L12 Zr3Al
functional: anisotropic Eliashberg theory in PBEsol
critical temperature within the anisotropic Migdal–Eliashberg formalism: 0.4 K
experiment: superconducting temperature = 0.73 K

Cs3BAs2 in C2/c
functional: G0W0 from r2SCAN, before the exciton
one-shot GW bandgap before subtracting the exciton binding energy: 2.91 eV

tripotassium orthovanadate (K3VO4) in I-42m, #121
functional: r2SCAN, for one domain at 0 K
abs(d33): 0.0 pC/N

LaRhGe in Pnma, #62
functional: DFT-r2SCAN
transport spin polarisation Pt (negative for minority spin): 0.0 %